Computed values

## PaCsAs2 (space group R-3m)
r2SCAN+rVV10 results
electron density of states mass: 12 m_e
effective density of conduction states at 300 K: 1e+21 per cm³
distance to the next conduction band: 0.10 eV
hole mass: 1.3 m_e
hole density of states mass: 7.8 m_e
effective density of valence states at 300 K: 5.4e+20 per cm³

## Ag5Au5Sn2 (space group C2/m)
r²SCAN results
mean Bader charge (Ag): 0.13 e
mean Bader charge (Au): -0.40 e
mean Bader charge (Sn): 0.66 e

## SrSeF6 (space group R-3m)
r²SCAN results
computed band gap: 4.30 eV

## Na2CaMgP2O8 (space group P2_1/c)
r²SCAN results
energy above hull: 0.0 meV/atom
cohesive energy: 5.32 eV/atom
density: 3.16 g/cm³
observed: density 3.1 g/cm³ (brianite, measured specific gravity)

## CsTe2O6 (space group Fd-3m)
r²SCAN results
interband ε2 (0.5 eV): 13
interband ε2 (0.75 eV): 12
interband ε2 (1 eV): 16
interband ε2 (1.25 eV): 9.8
interband ε2 (1.5 eV): 3.6
interband ε2 (2 eV): 0.77

## Ir3RhFe (space group P-1)
r²SCAN results
sizes of spin moments (with spin-orbit coupling, Fe): 3.21 μB

## Ba3Zn2Sn7 (space group Cmmm)
r²SCAN results
formation energy: -0.45 eV/atom

## Ca2Pd3Al9 (space group C2/c)
r²SCAN results
nearest neighbours (Pd–Al): 2.57 Å
nearest neighbours (Ca–Al): 3.04 Å